[SCAN] Pb2SeTe in R-3m, no. 166 (remark: doubtful: it includes the strain energy of another functional's geometry): formation energy = -0.47 eV/atom
[DFT-PBE] Mn2Fe2PtNi5 in P4mm, no. 99, ε_[001] = -1%, uniaxial: magnetic moment = 1.60 μB/atom